Calculated properties

Compound  Space group  Functional  Remark  Formation energy [eV per atom]  expt.
Rb3NbSe3Te  R3m  DFT-LDA  -  -1.0  -
CoPtNi2  P4/mmm  SCAN  doubtful: it includes the strain energy of another functional's geometry  -0.2  -
FrCdCl3  Pm-3m  PET-MAD-S 1.6 (machine-learned potential)  -  -1.8  -
LaPd  Cmcm  HSE06 hybrid DFT  -  -1.0  formation enthalpy = -150 kJ/mol (298 K, high temperature calorimetry)
Ca2CuB  R3m  rSCAN  -  0.0  -
La6SbAs2Te3  C2/m  SCAN  doubtful: it includes the strain energy of another functional's geometry  -1.7  -
ordered Ge0.875Sn0.125  Cm  HSE06 hybrid DFT  -  0.0  -
MgAg2SnS4  I-4  r2SCAN meta-GGA  -  -0.7  -
Sr2AuAs  R3m  DFT-LDA  -  -0.8  -
Sc4AsSbPBi  P2/m  DFT-LDA  doubtful: it includes the strain energy of another functional's geometry  -1.1  -
LiLaS2  R3m  rSCAN  -  -2.0  -
Sn2PbSi5  P-42m  TM  -  0.2  -
BeCdGe2As4  I-4  PET-OMat-S (machine-learned potential)  -  -0.1  -
P4Se3O4  Amm2  r2SCAN meta-GGA  -  -0.6  -
ordered TaSi0.5Ge0.5  P2/m  LDA+SOC  doubtful: it includes the strain energy of another functional's geometry  -0.2  -
Sc4Sb3Se  Pmm2  r2SCAN meta-GGA  -  -1.3  -
Ti2RuMoN2  Imm2  DFT-LDA  doubtful: it includes the strain energy of another functional's geometry  -1.0  -
BeCdZn2S4  I-42m  DFT-LDA  -  -0.9  -
LaAg3Si2  Cmmm  PET-MAD-S 1.6 (machine-learned potential)  -  -0.2  -
ScAlPAs  R3m  DFT-LDA  doubtful: it includes the strain energy of another functional's geometry  -0.7  -
ordered Li2SiSe0.5S2.5  P1  HSE06 hybrid DFT  -  -1.1  -
A15 Ti3Ir  Pm-3n  PET-OMat-S (machine-learned potential)  -  -0.6  -
MgCdZn4S6  Pmm2  DFT (PBEsol)  -  -0.9  -
Ta2Ir  I4/mmm  optPBE-vdW  -  -0.3  -
LuCuGe  P63/mmc  r2SCAN meta-GGA  -  -0.7  -
Mg2LaZn4  I4/mmm  r2SCAN meta-GGA  -  -0.2  -
Tl3NbO4  Imm2  r2SCAN meta-GGA  -  -1.7  -
ZnPt2Si2  C2/m  MACE-MPA-0 (machine-learned potential)  -  -0.5  -
ordered In0.75Ga0.25Sb0.25As0.75  R3m  r2SCAN meta-GGA  -  -0.4  -
MgTi2Au3  P4/mmm  DFT-LDA  doubtful: it includes the strain energy of another functional's geometry  -0.5  -
potassium calcium bromide (KCaBr3)  Cmcm  DFT (PBEsol)  -  -2.1  -
Cr6PdPtN2  Fm-3m  revTPSS  -  -0.2  -